| Crystal | System | Theory | Rh-C distance (breaking bond) [Å] | Rh-C Mayer bond order (breaking bond) | Ge-H distance (breaking bond) [Å] | Ge-H Mayer bond order (breaking bond) | Rh-H distance (forming bond) [Å] | Rh-H Mayer bond order (forming bond) |
|---|---|---|---|---|---|---|---|---|
| Rh(CH<sub>2</sub>CHCH<sub>2</sub>)<sub>3</sub> + GeH<sub>4</sub> → RhH(CH<sub>2</sub>CHCH<sub>2</sub>)<sub>2</sub> + GeH<sub>3</sub>CH<sub>2</sub>CHCH<sub>2</sub> TS (ligand exchange, gas phase) | reaction path with spin multiplicity 1 | ωB97X-D3(BJ) | 2.11 | 1.42 | 2.51 | 0.08 | 1.56 | 0.78 |